Simulation summary

Q: What does DFT-r2SCAN give for Al$_2$CuAgS$_2$Te$_2$ (space group No. 5)?
A: The formation energy per atom is -0.6 eV atom⁻¹.

Q: What does DFT (LDA) give for magnesium silicon diphosphide (space group No. 8)?
A: The formation energy per atom is -0.3 eV atom⁻¹.

Q: What does DFT-r2SCAN give for ZrMg$_2$S$_3$O (space group No. 8)?
A: The formation energy per atom is -2.0 eV atom⁻¹.

Task: estimate the DFT-PBEsol result for AlGaSc$_2$N$_4$ (space group No. 82).
Answer: formation energy per atom -1.3 eV atom⁻¹

Task: estimate the optB88-vdW result for CuLa$_2$CaBa (space group No. 123).
Answer: formation energy per atom 0.1 eV atom⁻¹

Q: What does PET-OMat-S (machine-learned potential) give for AuFe (space group No. 129)?
A: The formation energy per atom is 0.1 eV atom⁻¹.

Q: What does WC give for Sc$_3$CaN (space group No. 221) (remark: doubtful: it includes the strain energy of another functional's geometry)?
A: The formation energy per atom is -0.6 eV atom⁻¹.

Task: estimate the AM05 result for ZnAg$_2$GeTe$_4$ (space group No. 121) (remark: doubtful: it includes the strain energy of another functional's geometry).
Answer: formation energy per atom -0.1 eV atom⁻¹

Q: What does DFT (LDA) give for Ca$_2$SrSi (space group No. 123)?
A: The formation energy per atom is -0.2 eV atom⁻¹.

Task: estimate the DFT-PBEsol result for Sc$_2$Si (space group No. 63).
Answer: formation energy per atom -0.6 eV atom⁻¹

Q: What does DFT-PBEsol give for Zn$_3$HgBe$_2$Te$_6$ (space group No. 156)?
A: The formation energy per atom is -0.3 eV atom⁻¹.

Task: estimate the r²SCAN+rVV10 result for SnNb$_2$S$_6$ (space group No. 164).
Answer: formation energy per atom -1.0 eV atom⁻¹